{"formula": "cubic Mn3Ga", "sg": "Fm-3m", "xc": "DFT (PBEsol)", "remark": "not the ground state", "lattice constant a [Å]": 5.650, "density [g/cm³]": 8.639, "mean distance to the nearest neighbour [Å]": 2.446, "shortest distance between two atoms [Å]": 2.446, "observed": "Mn3Ga (D0_3, Fm-3m): a = 5.91 Å (cubic, out-of-plane parameter, film on V (001)); Mn3Ga (tetragonal, I4/mmm): density = 7184 kg/m³ (300 K, from X-ray cell)"}
{"formula": "SnBiSbSe4", "case": "Cd substituting for Bi in a sheet, 1 in 4", "xc": "r2SCAN meta-GGA", "lattice constant a [Å]": 4.113, "height between the outermost atoms [Å]": 10.43, "mean distance from the doped site to its 6 nearest neighbours [Å]": 2.921, "change in area per atom [%]": -1.018}
{"formula": "Si6C5Ge", "sg": "P1", "case": "Sb on the Ge site (Sb_Ge), 1-in-4 replacement", "xc": "DFT (PBEsol)", "lattice constant a [Å]": 3.127, "lattice constant b [Å]": 6.525, "lattice constant c [Å]": 7.274, "mean distance from the doped site to its 4 nearest neighbours [Å]": 2.417, "change in volume per atom [%]": 0.929}
{"formula": "ScInAl2O6", "sg": "R3", "case": "Pb on the Al site (Pb_Al) (site 1 of 2), 1-in-8 replacement", "xc": "DFT (PBEsol)", "lattice constant a [Å]": 5.187, "lattice constant c [Å]": 13.65, "mean distance from the doped site to its 6 nearest neighbours [Å]": 2.264, "change in volume per atom [%]": 6.132}
{"formula": "IrCoGeSi", "sg": "P21", "xc": "DFT (PBEsol)", "lattice constant a [Å]": 4.592, "lattice constant b [Å]": 4.705, "lattice constant c [Å]": 4.700}
{"formula": "Fe2Pt3Ni3", "sg": "P-4m2", "case": "under -2% of biaxial strain in the (001) plane", "xc": "DFT (PBEsol)", "lattice constant a [Å]": 3.603, "lattice constant c [Å]": 7.611}
{"formula": "Co2AlBi", "sg": "P21", "xc": "DFT (PBE)", "lattice constant a [Å]": 4.902, "lattice constant b [Å]": 4.964, "lattice constant c [Å]": 4.987, "density [g/cm³]": 9.684, "mean distance to the nearest neighbour [Å]": 2.482, "β of the conventional cell [°]": 90.85}
{"formula": "hafnium dioxide", "case": "thin (100)-oriented layer, ca. 7 Å thick", "xc": "DFT (PBEsol)", "lattice constant a [Å]": 3.570, "lattice constant b [Å]": 5.142, "height between the outermost atoms [Å]": 5.673}
{"formula": "Bi3SbSeTe5", "case": "2D slab", "xc": "r2SCAN meta-GGA", "lattice constant a [Å]": 4.338, "lattice constant b [Å]": 7.520, "height between the outermost atoms [Å]": 7.583}
{"formula": "Al3SbAs2", "sg": "P3m1", "xc": "DFT (PBE)", "lattice constant a [Å]": 4.171, "lattice constant c [Å]": 10.23, "density [g/cm³]": 3.797, "mean distance to the nearest neighbour [Å]": 2.515, "shortest distance between two atoms [Å]": 2.484}
{"formula": "ZrTiS4", "sg": "P-3m1", "case": "As substituting for S (next to 3 Zr), 1 in 16", "xc": "PBE+D3(BJ)", "lattice constant a [Å]": 3.497, "lattice constant c [Å]": 11.11, "mean distance from the doped site to its 3 nearest neighbours [Å]": 2.699, "change in volume per atom [%]": -1.408}
{"formula": "Co2PdNi", "sg": "Pmmm", "xc": "DFT (PBEsol)", "lattice constant a [Å]": 2.545, "lattice constant b [Å]": 3.583, "lattice constant c [Å]": 5.073, "density [g/cm³]": 10.15, "mean distance to the nearest neighbour [Å]": 2.415, "shortest distance between two atoms [Å]": 2.319}